Calculated properties

PBEsol gives a neutral vacant P site (Va_{P}) (site 4 of 4) in GaIn₂P₃ (P4̄m2, #115) (supercell of 24 atoms) a calculated widest DOS gap near the Fermi level EF of 0.338 eV and a calculated gap between the highest occupied and lowest unoccupied levels of 0.000 eV.